optB88-vdW run on Cu2Ge2STe3 [#160] (remark: doubtful: it includes the strain energy of another functional's geometry) finished: formation enthalpy = -0.05 eV/atom
PET-OMat-S (machine-learned potential) run on BaAu2BAs [#107] finished: formation enthalpy = -0.25 eV/atom
r²SCAN run on Cd6Se3STe2 [#5] finished: formation enthalpy = -0.69 eV/atom
BEEF-vdW run on tin ditelluride [#164] finished: formation enthalpy = -0.10 eV/atom
GGA-PBEsol run on magnesium metavanadate [#12] finished: formation enthalpy = -2.50 eV/atom; vs experiment: formation enthalpy = -2202 kJ/mol (298 K)
BEEF-vdW run on In2PBi [P3m1] finished: formation enthalpy = 0.01 eV/atom
PBEsol+D3(BJ) run on SiSeS [I212121] finished: formation enthalpy = -0.56 eV/atom
r²SCAN run on LSO [#141] finished: formation enthalpy = -3.49 eV/atom
MS-PBEl run on Ti2GeN [R-3m] finished: formation enthalpy = -1.11 eV/atom
HSE06+D3(BJ) run on ReVS3Se [#156] finished: formation enthalpy = -0.72 eV/atom
TPSS run on Ti2NiB2 [P4/mbm] finished: formation enthalpy = -0.76 eV/atom
PET-OMat-S (machine-learned potential) run on Ti5Co [P4/mmm] finished: formation enthalpy = -0.12 eV/atom